When the (010) surface of Ba3NF3 [P21/m] (6.0 Å film) is calculated with HSE06 hybrid DFT, the conduction band minimum below the vacuum level is 1.71 eV. We ran HSEsol on RhSnSr (100) [P4/nmm] (film 6.7 angstroms in thickness) and found that its electron work function is 2.93 eV. When Ca substituting for Ru in CsCl-type RuSi [Pm-3m] (1 in 16) is calculated with r2SCAN meta-GGA, the substitution energy E_sub is 4.48 eV. In the lab, Bi2Se3 (rhombohedral, R-3m) shows a Young's modulus of 58.6 GPa (298 K, 360 nm polycrystalline (001)-oriented film on sapphire, nanoindentation). When Bi2Se3 [Cm] is calculated with SevenNet-0+D3(BJ) (machine-learned potential), the isotropic shear modulus μ (Hill approximation) is 14.16 GPa, the VRH Young's modulus is 38.28 GPa, the elastic stiffness coefficient c11 is 63.82 GPa, the elastic stiffness coefficient c12 is 36.02 GPa, the elastic stiffness coefficient c13 is 31.93 GPa and the elastic stiffness coefficient c33 is 60.01 GPa. When At3In [C2/m] is calculated with HSE06+D3, the atomic volume is 44.2 Å^3/atom. We ran PET-OMat-S (machine-learned potential) on the neutral silicon vacancy (V_Si) in AlPt5Si [P4/mmm] (28-atom supercell, elemental reference states) and found that its energy of formation is 3.66 eV. We ran WC on Ag2In2STe3 [C2] and found that its calculated E_LUMO − E_HOMO is 0.177 eV. We ran PBEsol+DMFT on NNbO3Zr [P2_1] and found that its maximum PM-phase persistent d-shell moment is 0.019 Bohr magnetons and its largest instantaneous d-electron local moment is 1.398 Bohr magnetons. When Al3Ti2Zr3 [C2] is calculated with MACE-MPA-0 (machine-learned potential), the shear sound speed (polycrystalline) is 3.120 km/s and the θD from elastic constants is 390.3 K. We ran HSE03 on HfN4NbZr2 (11-20) [R3m] (film 6.4 angstroms in thickness) and found that its calculated bandgap energy is 0.00 eV. We ran r2SCAN meta-GGA on the (100) surface of Hg2ZnSTe2 [I-4m2] (4.3 Å film) and found that its conduction band minimum below the vacuum level is 4.06 eV. We ran HSE06 hybrid DFT on the (100) surface of ScHf2Zn9 [C2/m] (12.5 Å film) and found that its electronic density of states near the Fermi level (within about 0.2 eV) is 0.433 states/eV per atom. We ran HISS on Pt3PdCo2Si6 [Pmm2] and found that its calculated bandgap energy is 0.00 eV. When an atomically thin sheet of I2Mg2Se [R-3m] (3 ML) is calculated with optB88-vdW, the ionisation energy is 6.22 eV. When a neutral vanadium-on-zirconium antisite defect in ordered Hf0.5Zr0.5V2 [F-43m] (24-atom supercell, elemental reference states) is calculated with r2SCAN meta-GGA, the energy of formation is 0.18 eV. We ran PBEsol+D3(BJ) on an atomically thin sheet of GaInSSe2 [R3m] (2 ML) and found that its calculated bandgap energy is 0.00 eV. We ran SevenNet-l3i5 (machine-learned potential) on a neutral W vacancy (site 1 of 7) in Ta4NbW11 [P-4m2] (32-atom cell, from the pure elements) and found that its energy of formation is 3.31 eV. When Cd2Ge2Sr (100) [I4/mmm] (film 4.5 angstroms in thickness) is calculated with HISS, the calculated bandgap energy is 0.00 eV. When Sn substituting for Ta in D022 TaPd3 [I4/mmm] (11.1% Sn) is calculated with HSE06 hybrid DFT, the electronic density of states near the Fermi level (within about 0.4 eV) is 0.284 states/eV per atom. When ordered IrIn0.2Ga0.8 (110) [P4/mmm] (film 4.2 angstroms in thickness) is calculated with vdW-DF2 (remark: doubtful: it includes the strain energy of another functional's geometry), the specific surface energy is 0.98 J/m^2. We ran Stillinger-Weber (force field) on Cd4HgS3Se2 [Imm2] (remark: without LO-TO splitting) and found that its ω_max(Γ) is 360 cm-1. When Nb substituting for Mn in MnSn2 [I4/mcm] (1 in 8) is calculated with r2SCAN meta-GGA, the electronic density of states near the Fermi level (within about 0.4 eV) is 0.600 states/eV per atom, the spin polarisation near the Fermi level is -26.67 %, the total magnetization of the cell is 22.73 Bohr magnetons and the maximum spin magnetic moment on a single atom is 3.720 Bohr magnetons. When AlCr2Fe [F-43m] is calculated with WC (remark: doubtful), the magnetic moment per atom is 0.25 μ_B/atom. We ran HSE06 hybrid DFT on the (101) surface of Ni4Cu5 [I4/mmm] (9.5 Å film) (remark: doubtful: it includes the strain energy of another functional's geometry) and found that its specific surface energy is 1.21 J/m^2. When AgLa2Mg4Pt (110) [Amm2] (film 7.8 angstroms in thickness) is calculated with r2SCAN meta-GGA, the electronic density of states near the Fermi level (within about 0.2 eV) is 0.715 states/eV per atom. We ran r2SCAN meta-GGA on Ag5In3 [P3m1] and found that its lattice constant a is 3.111 Å and its c-axis length is 19.07 Å. When an atomically thin sheet of Bi2In3SbTe9 [Cm] (1L nanosheet) is calculated with rVV10, the ionisation energy is 5.43 eV. When neutral interstitial hydrogen (H_i) in Cs2LiO4P [Cmc2_1] (32-atom supercell, elemental reference states) is calculated with r2SCAN meta-GGA (remark: doubtful: the cell's symmetry or starting geometry may have kept it from a lower structure), the energy of formation is 3.48 eV. We ran HSE06@PBE on a neutral H interstitial in K3NaS2O8 [P-3m1] (28-atom cell) and found that its total magnetization of the cell is 1 Bohr magnetons and its maximum spin magnetic moment on a single atom is 0.236 Bohr magnetons. When AlAs2B2P (100) [Imm2] (film 3.5 angstroms in thickness) is calculated with SCAN, the conduction band minimum below the vacuum level is 4.04 eV. When Mg2Pt9Y [P4/mmm] is calculated with optB88-vdW, the electronic density of states near the Fermi level (within about 0.4 eV) is 0.773 states/eV per atom. We ran r2SCAN meta-GGA on a bismuth atom occupying a silicon lattice site (Bi_Si) in Cu2S3Si [Cmc2_1] (sublattice concentration 1/6) and found that its lattice constant a is 10.97 Å, its unit-cell parameter b is 6.378 Å, its c-axis length is 6.206 Å, its mean dopant-site bond length (CN = 4) is 2.619 Å and its ΔV/V (per-atom volumes) is 3.635 %.